DFT results

crystal & system & method & remark & result \\
\hline
pristine Co(0001) & Si atom (in Cl3Si; bonded to 3 Cl, and to 3 Co of the surface) of the adsorbed product of the step SiCl4 → SiCl3* + Cl*, coverage 1.19 × 10¹⁴ cm⁻² & r²SCAN ΔSCF on r²SCAN+rVV10 geometries & not checked against measurements; the product may have lower forms & XPS chemical shift of Si 2p3/2 vs. Si bonded to 4 Cl in SiCl4(g) (adsorbate-free surface work function added) -3.85 eV; initial-state Si 2p3/2 binding energy shift (vs. Si bound to 4 Cl in gaseous SiCl4, work function of the adsorbate-free surface added) -0.96 eV; final-state (FS) term of the Si 2p3/2 CLS (ref. Si bound to 4 Cl in SiCl4 gas, adsorbate-free surface WF added) -2.89 eV \\
bare GaN (10-10) substrate & Si atom (in C2H7Si; bonded to H and 2 C, and to N of the surface) of reacted SiHMe3 (split into C2H7Si (on N) and CH3 (on Ga)), coverage 1.01 × 10¹⁴ cm⁻² & HSE06 ΔSCF on r²SCAN+rVV10 geometries & not checked against measurements; other products may be lower & core-level Si 2p3/2 binding-energy shift (relative to Si bonded to H and 3 C in gaseous SiHMe3) 0.12 eV \\
pristine Ta(110) & Si atom (bonded to 3 C and Cl) of intact adsorbed SiMe3Cl, coverage 0.81 × 10¹⁴ cm⁻² & PBEsol ΔSCF on r²SCAN+rVV10 geometries & not checked against measurements; at best metastable, as a reacted form is lower; a charge-transfer final state, so the main line may lie higher & Si 2p3/2 core-level shift relative to Si bonded to 3 C and Cl in gas-phase SiMe3Cl (adsorbate-free surface's work function added) -0.84 eV \\
bare monoclinic HfO2(-111) & Si atom (in Cl2Si; bonded to 2 Cl, and to 2 O of the surface) of the adsorbed product of the step SiCl3* → SiCl2* + Cl* (earlier: Si2Cl6 dissociates at its bond to SiCl3; SiCl3 = trichlorosilyl), coverage 0.76 per nm² & PBEsol ΔSCF on r²SCAN+rVV10 geometries & not checked against measurements; the product may have lower forms & Si 2p3/2 core-electron binding energy shift (ΔCEBE) relative to Si bound to 3 Cl and Si in an isolated Si2Cl6 molecule -0.96 eV \\
hydroxylated anatase TiO2(001) surface (4.7 terminal OH/nm²) & Si atom (bonded to N and 3 C) of intact adsorbed trimethyl(pyrrolidino)silane, coverage 0.78 × 10¹⁴ cm⁻² & r²SCAN ΔSCF on r²SCAN+rVV10 geometries & not checked against measurements; the real surface's full reconstruction is left out; at best metastable, as a reacted form is lower & core-level Si 2p3/2 binding-energy shift (relative to Si bonded to N and 3 C in gaseous SiMe3(NC4H8)) 0.19 eV; initial-state part of the Si 2p3/2 shift (relative to Si bonded to N and 3 C in gaseous SiMe3(NC4H8)) 1.30 eV; final-state (screening) part of the Si 2p3/2 shift (relative to Si bonded to N and 3 C in gaseous SiMe3(NC4H8)) -1.11 eV \\
clean, distorted cubic TaN(100) surface & Si atom (bonded to 3 H and N, and to N of the surface) of intact adsorbed trisilylamine, coverage 0.65 × 10¹⁴ cm⁻² & r²SCAN ΔSCF on r²SCAN+rVV10 geometries & not checked against measurements; the thin slab distorts; the surface is metastable, as it has a lower form; the slab is probably too thin, so it may be 0.4 eV off; at best metastable, as a reacted form is lower; a bond of the surface opens & vacuum-referenced Si 2p3/2 BE shift (adsorbate-free substrate's work function added) from the gas-phase SiH3(NSi2H6) value for Si with bonds to 3 H and N -1.92 eV; initial-state part of the Si 2p3/2 shift (relative to Si bonded to 3 H and N in gaseous SiH3(NSi2H6), after adding the adsorbate-free surface's work function) 0.82 eV; final-state (screening) part of the Si 2p3/2 shift (relative to Si bonded to 3 H and N in gaseous SiH3(NSi2H6), after adding the adsorbate-free surface's work function) -2.74 eV \\
Si(100)(2×1) with 0.5 ML OH and 0.5 ML H paired on each dimer, with OH confined to one side of the row & Si atom (in Cl2Si; bonded to 2 Cl, and to O and Si of the surface) of reacted SiCl2 (turned into Cl2HOSi (with OH from the slab, on Si)), coverage 0.85 × 10¹⁴ cm⁻² & r²SCAN ΔSCF on r²SCAN+rVV10 geometries & not checked against measurements; the surface is metastable, as it has a lower form; other products may be lower & Si 2p3/2 core-level shift with respect to Si bound to 2 Cl atoms in gaseous SiCl2 -2.72 eV; initial-state contribution to the Si 2p3/2 core-level shift relative to Si bonded to 2 Cl in gas-phase SiCl2 -0.42 eV; Si 2p3/2 final-state shift (screening part only) vs. Si bonded to 2 Cl in SiCl2(g) -2.30 eV \\